First-principles data

Crystal & Space group & System & Method & Size of cubic forces relative to harmonic forces in per cent for classical thermal motion & Four-phonon scattering as a percentage of all scattering of heat-carrying phonons & Coherence contribution to lattice thermal conductivity in percent \\
\hline
IrSbP & P2$_1$/c & 300 K & r2SCAN meta-GGA & 12 & 3 & 0.00 \\